DFT results

crystal  space group  functional  near-Fermi-level density of states (DOS, window half-width ≈ 0.4 eV) [states/eV per atom]
ZrNb₃C₃  R3m, no. 160  rMS-RPBEl  0.540